isolated Mo adatom at a close-packed step edge of Ir(100) by r2SCAN+rVV10 => distance to the nearest Ir atom (at the step's foot) 2.47 Å, Bader charge (at the step's foot) 0.98 e, magnitude of its Hirshfeld spin moment (at the step's foot) 0.00 μB
single Ru adatom on a pseudomorphic Ir bilayer on Ru(0001) by r2SCAN+rVV10 (remark: functionals disagree on its spin; the added element's arrangement is assumed) => distance to the nearest Ir atom (at its lowest site) 2.44 Å, height above the clean surface's outermost atom (at its lowest site) 1.84 Å, Bader charge (at its lowest site) 0.34 e, magnitude of its Hirshfeld spin moment (at its lowest site) 2.07 μB, energy in the hcp hollow less that in the fcc hollow -0.138 eV
a single Mo adatom on one layer of pseudomorphic Ir on Rh(111) by DFT (PBEsol) (remark: the added element's arrangement is assumed) => distance to the nearest Ir atom (at its lowest site) 2.34 Å, height above the clean surface's outermost atom (at its lowest site) 1.76 Å, Bader charge (at its lowest site) 0.77 e, magnitude of its Hirshfeld spin moment (at its lowest site) 0.00 μB, energy in the hcp hollow less that in the fcc hollow -0.213 eV